First-principles data

We ran r2SCAN with semicore states on an In atom (bonded to 5 O at 2.08 to 2.27 Å) in low-density amorphous InGaZnO4 (4.75 g/cm³) (quenched sample no. 3, free of defects) (remark: such values missed their lab check, which had only other elements; a learned potential made the glass) and found that its C_Q(¹¹⁵In) is -60 MHz.